Mn₂GeCl₆ in C2/m was studied in r2SCAN, where its magnetization M equals 1.11 μB per atom.
Within HSE06+D3(BJ), Zr₄S₅Se₂Te in P3m1 (at p = 6 GPa) (remark: doubtful: the average over energy may be far from the value at the Fermi level itself, and can even change the other way) is found to have a density of states within about 0.4 eV of the Fermi energy of 0.226 states/eV per atom.
Within r2SCAN, intermetallic Sc₆Ru₃Ir₂ in Immm is found to have a density of states within about 0.4 eV of the Fermi energy of 0.546 states/eV per atom, a Hill shear modulus of 48.62 GPa, an E_VRH of 130.1 GPa, a Poisson's ratio (Voigt–Reuss–Hill average) of 0.338, a longitudinal wave speed c_L in a polycrystal of 4.934 km s⁻¹ and a transverse acoustic velocity v_T in polycrystalline form of 2.441 km s⁻¹.
Within r2SCAN, Ti6AlGa2N3 in C2/m is found to have a density of states within about 0.4 eV of the Fermi energy of 0.439 states/eV per atom.